Calculated properties

According to r2SCAN+U+rVV10, Cu7V6O19 (P-1, No. 2) has a computed smallest valence-to-conduction band separation at the same k-point of 1.04 eV.

At the HSE06 hybrid DFT level, Pb5Nb3O12F (P6_3/m, No. 176) shows a computed smallest valence-to-conduction band separation at the same k-point of 4.70 eV.

At the r2SCAN+U+rVV10 level, orthorhombic SmVO3 (remark: 4f levels left out) shows a computed smallest valence-to-conduction band separation at the same k-point of 1.37 eV.

At the HSE06 hybrid DFT level, Au2O3 (Fdd2, No. 43) shows a computed smallest valence-to-conduction band separation at the same k-point of 2.80 eV.